Computed values

BaLaNbO6Sr (#16) was studied in DFT (r2SCAN) (remark: has imaginary modes; without LO-TO splitting), where its highest optical phonon frequency at Γ equals 765 cm^-1.
Free holes in CdHgO2 (#12) was studied in r2SCAN + spin-orbit coupling (remark: The undoped crystal's own electrons and holes change the coefficient by 10 μV/K or more up to 10¹⁸ per cm³ at 900 K, and the second set's often at heavier doping and lower temperature too. Those values hang on the gap, and on giving electrons and holes the same relaxation time. r2SCAN usually makes a gap too narrow. HSE06 gives these bands a gap of 1.97 eV), where its Seebeck coefficient at 600 K and a carrier concentration of 1e+18 cm⁻³ equals 801 μV/K, its Seebeck coefficient at 600 K and a carrier concentration of 1e+19 cm⁻³ equals 604 μV/K, its Seebeck coefficient at 600 K and a carrier concentration of 1e+20 cm⁻³ equals 406 μV/K and its Seebeck coefficient at 600 K and a carrier concentration of 1e+21 cm⁻³ equals 212 μV/K.
Ag2S3SeSiSr (#1) was studied in DFT (r2SCAN), where its ε∞ equals 5.96, its ionic dielectric constant equals 7.05, its refractive index n equals 2.44, its birefringence Δn equals 0.223, its sub-bandgap reflectance equals 0.175 and its αe equals 27.1 Å³ per formula unit.
Within r2SCAN+rVV10, AsBaMgPSr (#36) (remark: without LO-TO splitting) is found to have a highest optical phonon frequency at Γ of 305 cm^-1.